Task: estimate the rev-vdW-DF2 on r2SCAN+rVV10 geometries result for the reaction Si-N + HF → Si-F + H-N of one molecule with one Si-N bond in Si36N22C28H54 model of a-SiCN:H at 39 at% H (one typical 1.77 Å Si–N bond, bonded neighbours: 1 N and 3 C for the target Si, 3 Si for the outgoing N, whose back-bonds lie at 113° and 119° to the bond) (remark: the same calculation in r2SCAN+rVV10 missed its lab check on reaction energies; the glass is a bond-switching model).
Answer: reaction energy (from the free gas and the empty glass, negative if favourable) 0.04 eV

Q: What does ωB97M-V without VV10//ωB97X-D3(BJ) give for gaseous NOI (name: iodooxonitrogen) (remark: not checked against measurements)?
A: The mean static electronic polarizability is 8.47 Å³.

Q: What does CCSD(T)//PBE0-D3(BJ) give for the gas-phase reaction B(NEtMe)3 + H2S → B(NEtMe)2(SH) + HNEtMe (remark: not checked against measurements; the barrier from the reactants' complex may be much higher)?
A: The activation enthalpy at 298 K (one step, from separated reactants) is 72.6 kJ/mol.

Q: What does HSE06 on r2SCAN geometries give for a Zn atom (bonded to 4 O; to 5 O without the defect; 2.56 Å from the defect) at an O vacancy holding one H (charge -1; as H on metal; the missing O was bonded to 1 In and 3 Zn; nearest metals Zn at 1.7 Å, Zn at 1.9 Å, Zn at 2.6 Å, In at 3.1 Å and Ga at 3.3 Å) in amorphous InGaZnO4 (remark: such values missed their lab check; a learned potential made the glass; metals trap two of the electrons, and in HSE06 such forms are almost never as stable as charge +1; the sign means little, as η is near 1)?
A: The quadrupole coupling C_Q of ⁶⁷Zn is -25.0 MHz.

Q: What does HSE06 hybrid DFT give for one N atom replacing one O atom in amorphous In-Ga-Zn oxide (In:Ga:Zn atomic ratio 4:1:1) (mean over 3 sites with 4 In around the replaced O) (remark: a learned potential made the glass; not checked against measurements, and a related check on crystals missed; the RPA puts such levels lower in energy)?
A: The transition level below conduction band (+1/-1) is 0.52 eV.

Task: estimate the RPBE//rev-vdW-DF2 result for the reaction CH2CH(CH)O* + O* → CH2CH(C)O* + OH* on the Rh(211) surface (remark: not checked against measurements).
Answer: reaction energy (each species adsorbed separately) -0.75 eV

Task: estimate the LC-ωPBE-D3(BJ)/SMD//B3LYP-D4 result for the oxidation of the Si–Si bond in the silicon cluster model Si(SiH3)2(OH)–SiH3 by aqueous peracetic acid (explicit solvation by 3 extra waters, 1 molar etchant, oxidation in more than one elementary step) (remark: this method missed its lab check).
Answer: Gibbs energy of the reactant complex relative to the separated reactants (25 °C) 22.2 kJ/mol, Gibbs energy of the first transition state relative to the separated reactants (Si-O forms, 25 °C) 90.6 kJ/mol, Gibbs energy of the intermediate relative to the separated reactants (adduct, 25 °C) 88.9 kJ/mol, Gibbs energy of the second transition state relative to the separated reactants (Si-O forms, Si-Si breaks and O-O breaks, 25 °C) 104.7 kJ/mol and Gibbs energy of the product complex relative to the separated reactants (25 °C) -497.9 kJ/mol

Task: estimate the rev-vdW-DF2 result for ferromagnetic Ni(111) with one Ni atom at a depth of 4.0 Å replaced by Ga.
Answer: height of Ga above the clean surface's top atoms -3.99 Å, displacement of Ga from the lattice site 0.02 Å, distance from Ga to the nearest Ni 2.48 Å, Bader charge of Ga 0.43 e, change in the slab's magnetic moment -2.2 μB and largest displacement of a host atom 0.05 Å

Q: What does ωB97M-V without VV10//ωB97X-D3(BJ) give for gaseous VO(OMe) (name: methoxooxovanadium) (remark: not checked against measurements)?
A: The mean static electronic polarizability is 7.77 Å³.

Task: estimate the HSE06 hybrid DFT result for the F interstitial adjacent to the H interstitial in α-quartz SiO2 (charge -1, spin 1/2, about C1 symmetry, nucleus: O with 2 Si at 1.60 to 1.62 Å, 2.57 Å from the atom with the most spin, the lower in isotropic coupling's size of 2 such) (remark: this charge is never the stable one).
Answer: isotropic ¹⁷O hyperfine coupling a -5.95 MHz, axial ¹⁷O hyperfine coupling b (A∥ = a + 2b) -2.42 MHz, quadrupole coupling eQVzz/h of ¹⁷O -5.34 MHz, field-gradient asymmetry η 0.25, net spin on the atom (in its Voronoi cell) 0.012 electrons and net s spin on the atom (in its PAW sphere) 0.001 electrons

Q: What does transition-state theory on rev-vdW-DF2//r2SCAN+rVV10 give for the reaction [C4H9S]* + Hf(MeCp)2Me2 → Me* + [C4H9S]Hf(MeCp)2Me (Hf(MeCp)2Me2 = dimethylbis(methylcyclopentadienyl)hafnium) at a full inhibitor layer of butanethiol (bound by BuSH + OH* → C4H9S* + H2O; 3.3 per nm²), less one molecule per cell, on amorphous HfO2 with 6.7 OH per nm² (1.19 nm² cell, gas at 10 Pa) (remark: not checked against measurements; one patch of a glass that a learned potential made; with estimated vibrations)?
A: The log10 of the rate constant of the reaction from the adsorbed state in s⁻¹ (250 °C) is -1.8.

Q: What does CCSD(T)//ωB97X-D3(BJ) give for the gas-phase ligand exchange SiH(CH3)3 + AlCl3 → SiHCl(CH3)2 + Al(CH3)Cl2 (remark: not checked against measurements)?
A: The reaction enthalpy at 298 K is 34.8 kJ/mol.

Q: What does RPBE give for C interstitial at the coincidence-site-lattice interface between tetragonal WSi2(110) and N-terminated TiN(111) (interfacial solute density of one atom per 0.71 nm², 4:9 surface cells in coincidence at 0.2°, TiN side strained by 1.2% and 0.4%) (remark: not checked against measurements; an idealized interface, with no sites tried inside the TiN)?
A: The segregation energy from an interstitial site in bulk WSi2 (negative if bound) (most stable site) is -3.48 eV.

Q: What does HSE06 hybrid DFT give for a Si dangling bond backed by two Si and one Ge near the interface of the HfO2/SiO2 stack on Si0.75Ge0.25(001) strained to Si (0.4 Å into the Si0.75Ge0.25 from interface 1, the upper (001) face of Si0.75Ge0.25 against SiO2, total charge +1, reaction: Si-H + H in a bond of the channel → bare Si + H2) (remark: one path at one site in one model; the reactants have a lower arrangement; this method missed its lab check)?
A: The energy of the initial state relative to the neutral dangling bond alone, H2 in the gas and a hole at the valence edge of Si0.75Ge0.25 is -0.19 eV.

Task: estimate the r2SCAN meta-GGA result for the Ru self-interstitial in RuAl in Pm-3m, cubic (remark: not checked against measurements; uses lower magnetic states in which it wasn't relaxed).
Answer: effective formation energy (stoichiometric crystal at 300 °C) 5.21 eV

Task: estimate the LDA on rescaled PBEsol geometries result for the (2 1 -3)-oriented surface of MoSi2 (C11b structure, unreconstructed, vicinal to (110)) (remark: not checked against measurements).
Answer: surface energy 2.78 J/m2

Q: What does HSE06 hybrid DFT give for Pca2_1 Hf0.5Zr0.5O2:(Al,Si) with 6.25% Al and 3.12% Si on the cation sublattice and 1.56% charge-compensating V_O on the O sublattice (cell and ions relaxed to zero stress, single Zr15Hf14Al2SiO63 SQS cell, single-domain state, 1 along the long axis, 3 along P measured from the fluorite phase) (remark: not checked against measurements; the polar phase is strongly distorted)?
A: The piezoelectric constant d33,f of a clamped film (along c) is -4.10 pm/V.

Task: estimate the optB88-vdW//rev-vdW-DF2 result for the reaction CH3C* + O* → CH2C* + OH* on the Mo(111) surface (remark: the same calculation in rev-vdW-DF2 missed its lab check).
Answer: activation barrier from the separately adsorbed reactants 0.97 eV

Task: estimate the optB88-vdW//rev-vdW-DF2 result for CN_ad → C_ad + N_ad on the (10-11) surface of Ru (remark: not checked against measurements).
Answer: reaction energy (each species adsorbed separately) -0.81 eV

Q: What does rev-vdW-DF2//r2SCAN+rVV10 give for AsH3 adsorbed at the bare (-111) face of monoclinic ZrO2 (associative (non-dissociative) adsorption at 0.75 nm⁻²) (remark: not checked against measurements)?
A: The adsorption energy (negative if bound) is -0.50 eV.

Task: estimate the rev-vdW-DF2 result for SiCl2I/NbSi2(10-12) (Si-terminated) (remark: this method missed its lab check).
Answer: formation energy (against HCl(g), SiH4(g), HI(g) and H2(g)) -3.52 eV

Task: estimate the DFT (PBEsol) result for an α-In2Se3-type monolayer of In2Se3 in its polar form (the polar form is taken with its fourfold metal below and sixfold above, doped by two symmetric gates, carriers at 300 K, atoms held fixed) (remark: not checked against measurements; rough if the carriers fill a light pocket).
Answer: Fermi level minus the valence band maximum with 10×10¹³ holes per cm² -40 meV, Fermi level minus the valence band maximum with 3×10¹³ holes per cm² 8 meV, Fermi level minus the valence band maximum with 1×10¹³ holes per cm² 42 meV, Fermi level minus the conduction band minimum with 1×10¹³ electrons per cm² 111 meV and Fermi level minus the conduction band minimum with 3×10¹³ electrons per cm² 321 meV

Q: What does ωB97X-D3(BJ) give for gaseous YCp3 (name: tris(cyclopentadienyl)yttrium)?
A: The zero-point energy is 6.920 eV.

Task: estimate the PBEsol + Boltzmann transport with a constant mean free path result for Pd5CdSe in P4/mmm (r2SCAN structure) (remark: not checked against measurements).
Answer: transverse orbital magnetoresistance Δρ/ρ (averaged over three axes, with field times mean free path at 100 T nm) 2.2 %, transverse orbital magnetoresistance Δρ/ρ (averaged over three axes, with field times mean free path at 1000 T nm) 52 %, longitudinal orbital magnetoresistance Δρ/ρ (averaged over three axes, with field times mean free path at 100 T nm) 0.66 % and longitudinal orbital magnetoresistance Δρ/ρ (averaged over three axes, with field times mean free path at 1000 T nm) 16 %

Q: What does r2SCAN meta-GGA give for the 17 O atoms (those within 4 Å of the defect) at an O vacancy holding two H (charge 0; as two H on metals; the missing O was bonded to 4 In; nearest metals In at 2.1 Å, In at 2.2 Å, In at 2.6 Å, In at 2.6 Å and In at 3.5 Å) in a-InGaO (In:Ga = 2:1) (remark: not checked against measurements; a learned potential made the glass)?
A: The mean initial-state O 1s binding-energy shift (relative to the same atoms without the defect) is 0.19 eV.

Q: What does B2GP-PLYP-D3(BJ)//ωB97X-D3(BJ) give for the EI fragmentation HN3 + e⁻ → [NH]⁺ + N2 + 2e⁻ (gas phase) (parent molecule: hydrazoic acid) (remark: this method's mean absolute error is over its lab check's limit; a ground state's spin is unsure)?
A: The thermochemical threshold energy at 0 K is 14.20 eV.

Q: What does PBEsol ΔSCF on r2SCAN+rVV10 geometries give for a C atom (bonded to 3 H and C; one of 2 alike) of intact adsorbed AlMe2(OiPr) on clean (001) face of TiSi2 in the C54 structure (adsorbed at a surface density of 0.64 × 10¹⁴ per cm²) (remark: not checked against measurements; the thin slab distorts; the surface is metastable, as it has a lower form; a bond of the surface opens)?
A: The core-level C 1s binding-energy shift (relative to C bonded to 3 H and C in gaseous AlMe2(OiPr), after adding the adsorbate-free surface's work function) is -1.32 eV.

Task: estimate the LAK on r2SCAN geometries result for an O atom (bonded to 1 Ga and 3 Zn at 1.85 to 2.07 Å) in In-Ga-Zn oxide (amorphous, 1:1:4 metal atomic ratio) (quenched sample no. 1, free of defects) (remark: such values missed their lab check; a learned potential made the glass).
Answer: quadrupole coupling C_Q of ¹⁷O -2.29 MHz

Task: estimate the DFT (PBEsol) result for the Na interstitial in B4 ZnO (in the lowest-lying minimum on its diffusion path) (remark: a rival form or path lies close; not checked against measurements).
Answer: lowest principal value of the elastic dipole (positive if it expands the crystal) (charge +1, Fermi level at the valence band top) 7.6 eV, middle principal value of the elastic dipole (positive if it expands the crystal) (charge +1, Fermi level at the valence band top) 11.3 eV and highest principal value of the elastic dipole (positive if it expands the crystal) (charge +1, Fermi level at the valence band top) 11.3 eV

Q: What does rev-vdW-DF2 give for CH3F(a) → CH3(a) + F(a) on NiSi(111)-Ni/Si (remark: this method missed its lab check; a structure isn't fully relaxed)?
A: The activation barrier from the adsorbed reactant is 0.41 eV and the energy of the transition state relative to the gas-phase reactant is 0.16 eV.

Q: What does HISS give for Tc on the Si site in 4H-SiC (at the h site of Si, total magnetic moment 1 μ_B for q = 0 and 0 μ_B for q = -1) (remark: such values missed their lab check)?
A: The vertical emission energy if radiative (electron capture at charge 0) is 0.67 eV, the vertical photoionization energy (electron release from charge -1) is 1.21 eV, the vertical emission energy if radiative (hole capture at charge -1) is 2.47 eV and the vertical photoionization energy (hole release from charge 0) is 3.01 eV.

Q: What does optB86b-vdW on r2SCAN geometries give for Al on the Zr site in ZrN in Fm-3m, cubic (remark: not checked against measurements)?
A: The solution energy (against bulk Al and bulk Zr) is 2.42 eV.